Simulation summary

compound	symmetry	case	method	remark	result
Pb3GeI8	-	sheet	DFT (PBEsol)	-	ionization energy 6.14 eV
tetragonal MnCaSi (100)	P4/nmm	9.8 Å thin film	DFT (PBE)	-	mean distance to the nearest neighbour 2.551 Å; distance between the film's outermost nuclei 8.266 Å; shortest distance between two atoms 2.286 Å
monoclinic Ag$_{2}$PbO$_{2}$ (silver plumbite)	C2/c	N at the O position, doped with 12.5% nitrogen	AM05	doubtful: the moment doesn't fit the electron count, so bands are partly filled on this k-mesh	net spin moment of the cell 0.778 μB; largest spin moment on one atom 0.333 μB
normal spinel magnesium orthostannate	-	-	r2SCAN+D3(BJ)-ATM	-	calculated band gap 2.76 eV